Calculated properties

Compound & Space group & System & Method & Result \\
\hline
In$_2$SbF & P4/nmm, tetragonal & - & DFT-PBEsol & calculated band-gap energy 0.0 eV \\
ordered Ta$_{0.5}$Nb$_{0.5}$VSi$_2$ & Pmmm, orthorhombic & pressure: 4 GPa & PET-OMat-S (machine-learned potential) & volume 14 Å³/atom \\
Au$_3$AgS$_2$ & C2/m, monoclinic & - & HSE06@PBE & calculated lowest direct bandgap 1.165 eV \\
WPtS2Se2 & - & sheet & DFT-PBEsol & work function φ 5.1 eV \\